First-principles data

Compound; Symmetry; Functional; Remark; Result
Y2B3C2; Cmmm, no. 65; r2SCAN meta-GGA; -; "reflectance (450 nm) 29 %; reflectance (550 nm) 31 %; reflectance (633 nm) 37 %; reflectance (650 nm) 38 %"
Pd5Cu4Al; P4/mmm, no. 123; r2SCAN meta-GGA; -; formation energy -0.34 eV/atom
CaAg6F8; R-3, no. 148; r2SCAN meta-GGA; -; electron effective mass 0.54 m_e
C5H8N4O4; Cc; r2SCAN+rVV10; -; "mean Bader charge (C) 1.41 e; mean Bader charge (H) 0.42 e; mean Bader charge (O) -1.25 e; mean Bader charge (N) -1.34 e"
Np(IO3)4; P42/n, no. 86; r2SCAN+rVV10; elastically unstable; elastic constant (C16) -3.0 GPa
CsNa2Li4B7O14; P-1; r2SCAN meta-GGA; -; "electrons per atom (filled shells, Cs 5p) 5.9; band centre from the valence band top (filled shells, Cs 5p) -6.70 eV; electrons per atom (filled shells, B 2p) 1.1; band centre from the valence band top (filled shells, B 2p) -4.81 eV; electrons per atom (filled shells, O 2p) 5.0; band centre from the valence band top (filled shells, O 2p) -2.65 eV"
Y3RhPt2Zn2In; Amm2, no. 38; r2SCAN meta-GGA; -; states at Fermi level with spin-orbit coupling 0.70 per eV per atom
CrMnIrSi; F-43m; r2SCAN meta-GGA; -; "absorption of a small sphere in water (400 to 700 nm) 7.3 μm²/μm³; absorption of a small sphere in water (700 to 1350 nm) 3.1 μm²/μm³"